PET-OMat-S (machine-learned potential) gives NiCu3Mg2 in P-3m1, No. 164 an elastic stiffness c44 of 32.17 GPa, a Poisson's ratio νH in the Hill approximation of 0.384, a polycrystalline longitudinal sound velocity of 4.424 km/s, a speed of sound (shear waves, polycrystal) of 1.923 km/s and a θD from elastic constants of 268.2 K.
PET-OMat-S (machine-learned potential) predicts that Sc2N in R-3m, No. 166 has an elastic stiffness c44 of 27.69 GPa, a Poisson's ratio νH in the Hill approximation of 0.260, a polycrystalline longitudinal sound velocity of 6.786 km/s, a speed of sound (shear waves, polycrystal) of 3.864 km/s and a θD from elastic constants of 505.8 K.